First-principles data

La$_{2}$MgPtO$_{6}$ (P2$_{1}$/c) | HSE06 hybrid DFT | calculated minimum direct band gap: 3.90 eV | calculated E$_{g}$^SOC: 3.82 eV | calculated smallest same-k valence-to-conduction gap with SOC: 3.82 eV
Na$_{2}$Cr(CO$_{3}$)(PO$_{4}$) (P2$_{1}$/m) | HSE06 hybrid DFT | calculated minimum direct band gap: 5.32 eV
Cs$_{3}$CrCl$_{7}$ (P2$_{1}$/c) | HSE06 hybrid DFT | calculated minimum direct band gap: 0.84 eV
NbOI$_{2}$Cl (C2) | HSE06 hybrid DFT | calculated minimum direct band gap: 1.88 eV | calculated E$_{g}$^SOC: 1.72 eV | calculated smallest same-k valence-to-conduction gap with SOC: 1.74 eV
C$_{5}$H$_{8}$N$_{2}$S (Cmcm) | r2SCAN+rVV10 | calculated minimum direct band gap: 3.37 eV
Pb$_{2}$LaUS$_{6}$ (R3) | HSE06 hybrid DFT | calculated minimum direct band gap: 2.23 eV
Fr2AgAsBr6 (Fm-3m) | r2SCAN+rVV10 | calculated minimum direct band gap: 2.10 eV | calculated E$_{g}$^SOC: 0.92 eV | calculated smallest same-k valence-to-conduction gap with SOC: 2.07 eV
C$_{24}$H$_{28}$O$_{11}$S$_{2}$ (C2) | HSE06 hybrid DFT | calculated minimum direct band gap: 5.24 eV | calculated E$_{g}$^SOC: 5.12 eV
EuFe$_{2}$Br$_{8}$ (C2/m) | HSE06 hybrid DFT | calculated minimum direct band gap: 1.25 eV
Bi2TeS2 (R-3m) | r2SCAN+rVV10 | calculated minimum direct band gap: 1.48 eV | calculated E$_{g}$^SOC: 0.37 eV
K$_{3}$YPu$_{2}$Se$_{6}$ (C2/m) | HSE06 hybrid DFT | calculated minimum direct band gap: 2.59 eV
Tl$_{2}$NbSCl$_{5}$ (I4mm) | HSE06 hybrid DFT | calculated minimum direct band gap: 2.87 eV | calculated E$_{g}$^SOC: 2.49 eV | calculated smallest same-k valence-to-conduction gap with SOC: 2.85 eV